Computed values

With r²SCAN, we obtain for the rubidium zinc titanium oxide Rb₂ZnTiO₄ [#36] an energy relative to competing phases of 26 meV/atom. With r²SCAN, we obtain for Cu₃TiTe₂S₂ [#35] a mass per unit volume of 5.06 g/cc, an energy relative to competing phases of 58 meV/atom, an E_coh per atom of 3.93 eV/atom and a total density of states (TDOS) at EF of 0.56 per eV per atom.